Hf4Ag3Au (space group P4mm) | r2SCAN meta-GGA (remark: metallic, and in good metals electrons carry most of the heat) | bulk over shear modulus 2.34 | longitudinal sound speed 3.98 km/s | transverse sound speed 2.08 km/s | mean sound speed 2.32 km/s | Debye temperature 258 K | minimum lattice thermal conductivity 0.63 W/(m K)
Ba3AlGe3 (space group Imm2) | r2SCAN meta-GGA | elastic constant (C44) 22.2 GPa | elastic constant (C55) 13.3 GPa | elastic constant (C66) 36.5 GPa